When gaseous MoSF (name: fluorosulfidomolybdenum) is calculated with ωB97M-V//ωB97X-D3(BJ) (remark: a ground state's spin is unsure), the ΔE for anion relaxation from the neutral equilibrium structure is -0.09 eV. When the reaction C6H6* → cyclo[CCHCHCHCHCH]* + H* on N/Ti-terminated TiN(100) is calculated with RPBE//rev-vdW-DF2 (remark: not checked against measurements), the Δ_rE for separately adsorbed species is 0.77 eV. When atomic chlorine on the bare Pt(111) surface (surface coverage 0.94 /nm²) is calculated with vdW-DF2, the shortest bond from adsorbate Cl to surface Pt is 2.60 Å. We ran r²SCAN+rVV10 on H2S adsorbed on hydroxylated tetragonal SrTiO3(001), SrO-ended, with 3.3 OH that bridge two Sr and 3.3 lattice OH per nm² (coverage 0.83 per nm², intact) (remark: the real surface's reconstruction is left out; the surface is metastable, as it has a lower form; at best metastable, as a reacted form is lower in r2SCAN+rVV10) and found that its shortest bond from adsorbate S to surface Sr is 3.38 Å, its minimum H-bond length, adsorbate S-H···O (H···acceptor distance) is 1.63 Å and its largest change in S-H bond length on adsorption is 0.080 Å. We ran ωB97M-V//ωB97X-D3(BJ) on gaseous OsCl3⁻ (anion of: osmium trichloride) and found that its ground-state multiplicity is 5. When a surface Ru atom (bonded to 2 H and 9 Ru; level with the adsorbate-free surface's top heavy atom; one of 3 alike) beside reacted ZrCp(NMe2)3 (turned into C11H24N3Zr (with H from the slab, with no bond to the surface)) on (0001) surface of ruthenium with every fcc hollow occupied by one hydrogen atom (at a coverage of 0.99/nm²) is calculated with PBEsol ΔSCF on r²SCAN+rVV10 geometries (remark: its lab check passed, but had no case like this; other products may be lower), the Ru 3d5/2 XPS peak position on a Fermi-referenced binding-energy scale calibrated with one measured line is 279.72 eV and the XPS chemical shift of Ru 3d5/2 from the substrate component is -0.27 eV. We ran LAK on r²SCAN geometries on an In atom (neighbours O at 2.03, 2.04, 2.13, 2.34 and 2.54 Å; nearest metal Zn at 3.28 Å; 2.59 Å from the defect) at an O vacancy (charge +1; the missing O was bonded to 1 In, 1 Ga and 2 Zn; nearest metals Ga at 1.8 Å, Zn at 2.1 Å, Zn at 2.5 Å, In at 2.6 Å and Ga at 3.5 Å) in amorphous InGaZnO4 quenched at 3 K/ps (remark: a learned potential made the glass; it may ionize in a larger cell; this form is never the stable one in HSE06) and found that its s-projected atomic spin population (PAW sphere) is 0.003 electrons, its p-projected spin density integrated over the atomic PAW sphere is 0.000 electrons and its atomic d spin population ρ_d within the PAW radius is 0.001 electrons. We ran r²SCAN+rVV10 on the 180° domain wall on (11-20) in wurtzite Zn0.750Mg0.250O (the armchair inversion boundary, one random arrangement of 240 sites) and found that its cell length a (monodomain) is 3.235 Å and its c-axis length of the single-domain crystal is 5.168 Å.